DFT results

Calculations on a calcium-for-hafnium substitution complexed with a scandium-for-hafnium substitution in monoclinic HfO2 [P21/c] with HSE06 (remark: the host may rearrange around Ca_Hf–Sc_Hf(-1)) yield a net spin moment at charge -1 of 0 Bohr magnetons.